First-principles data

Crystal; Space group; Method; Calculated minimum direct band gap [eV]
LiCuSb2S4; Pmn21; r2SCAN+rVV10; 1.16